Computed values

Formula	System	Functional	Shortest adsorbate–surface C–Ru distance [Å]	Shortest adsorbate–surface N–Ru distance [Å]	Largest change in C-N bond length on adsorption [Å]	Largest adsorption-induced change in C-C bond length [Å]	Largest change in C-H bond length on adsorption [Å]
pyridine adsorbed on bare Ru(10-10)	coverage 1.09 per nm², intact	r2SCAN+rVV10	2.16	2.09	0.117	0.109	0.021